DFT results

MACE-MPA-0 (machine-learned potential) predicts that a neutral missing chromium atom in CrCo$_{2}$Ge (chromium cobalt germanide) in Fm$\bar{3}$m (32-atom supercell, referenced to the pure elements) has a formation energy of 0.65 eV.
PET-OMat-S (machine-learned potential) predicts that a neutral missing nitrogen atom in Mn$_{2}$FeC$_{6}$N$_{6}$ in P$\bar{3}$1m (30-atom supercell, referenced to the pure elements) has a formation energy of 3.74 eV.
r2SCAN predicts that a neutral missing titanium atom in Ti-V-W compound Ti$_{2}$V$_{2}$W$_{3}$ in R$\bar{3}$m (28-atom supercell, referenced to the pure elements) has a formation energy of 3.00 eV.
PBEsol gives a neutral Sn-on-Au antisite in Ni5AuSn2 in Ama2 (48-atom cell, from the pure elements) a formation energy of 0.45 eV.
HSE06 gives a neutral missing calcium atom in Ca$_{6}$ZrSe$_{8}$ (calcium zirconium selenide) in Fm$\bar{3}$m (30-atom supercell, referenced to the pure elements) (remark: doubtful: it includes the strain energy of another functional's geometry) a formation energy of 7.44 eV.
rMS-RPBEl gives the neutral cesium self-interstitial in CsTe$_{2}$O$_{6}$ in Fd$\bar{3}$m (36-atom supercell, referenced to the pure elements) (remark: doubtful: it includes the strain energy of another functional's geometry) a formation energy of 2.28 eV.
PBEsol predicts that neutral interstitial oxygen in Ba-Sr-Pd compound BaSr$_{3}$Pd in Pm$\bar{3}$m (35-atom supercell, referenced to the pure elements) has a formation energy of -4.79 eV.
PBEsol gives a neutral missing nickel atom (site 1 of 4) in Fe-Rh-Ni compound Fe$_{2}$RhNi$_{9}$ in P4/mmm (48-atom supercell, referenced to the pure elements) a formation energy of 1.51 eV.
MS-PBEl predicts that a neutral titanium antisite on the tantalum site in Ti-Ta-Ir compound Ti$_{5}$TaIr$_{2}$ in P$\bar{4}$m2 (32-atom supercell, referenced to the pure elements) (remark: doubtful: it includes the strain energy of another functional's geometry) has a formation energy of -0.03 eV.
N12 predicts that a neutral missing tungsten atom (site 3 of 3) in Nb-W-Mo compound NbW$_{6}$Mo in P4/mmm (32-atom supercell, referenced to the pure elements) (remark: doubtful: it includes the strain energy of another functional's geometry) has a formation energy of 3.90 eV.
r2SCAN predicts that a neutral gallium antisite on the lanthanum site in La$_{2}$YGaN (lanthanum yttrium gallium nitride) in P4/mmm (30-atom supercell, referenced to the pure elements) (remark: doubtful: the cell's symmetry or starting geometry may have kept it from a lower structure) has a formation energy of 2.29 eV.
r2SCAN gives a neutral missing magnesium atom (site 3 of 3) in Mg$_{6}$CoNiO$_{8}$ (magnesium cobalt nickel oxide) in P4/mmm (32-atom supercell, referenced to the pure elements) (remark: doubtful) a formation energy of 6.27 eV.
HSE06 gives a neutral missing gold atom in Pt-Au-Cu compound Pt$_{9}$AuCu$_{2}$ in P4/mmm (48-atom supercell, referenced to the pure elements) (remark: doubtful: it includes the strain energy of another functional's geometry) a formation energy of 0.87 eV.
r2SCAN gives a neutral Mn-on-Ge antisite in TiMnCoGe in F-43m (32-atom cell, from the pure elements) (remark: doubtful) a formation energy of 1.27 eV.
HSE06 gives a neutral missing molybdenum atom (site 5 of 5) in Mo$_{12}$PtSi$_{3}$ (molybdenum platinum silicide) in Pmmm (32-atom supercell, referenced to the pure elements) (remark: doubtful: it includes the strain energy of another functional's geometry) a formation energy of 3.09 eV.
vdW-DF-C09 gives a neutral missing oxygen atom (site 1 of 3) in RbO$_{4}$Br in Pnma (48-atom supercell, referenced to the pure elements) (remark: doubtful: it includes the strain energy of another functional's geometry) a formation energy of -0.79 eV.